[vdW-DF2] Sr2SbBr in I41/amd: elastic constant C33 = 42.43 GPa, elastic constant C44 = 12.25 GPa, Poisson's ratio (Hill average) = 0.254, longitudinal speed of sound in a polycrystal = 3.526 km/s, transverse speed of sound in a polycrystal = 2.026 km/s, elastic Debye temperature = 198.7 K